Simulation summary

formula, symmetry, system, functional, result
SiS2-type BeCl2, -, "(001) plane strained biaxially by +3.6%, remaining dimensions unchanged", PBEsol+D3, directionally averaged hole effective mass (harmonic mean) 3.466 m_e
alpha-Nb2C, Pnma, -, MACE-MPA-0 (machine-learned potential), V/N 14.0 Å3/atom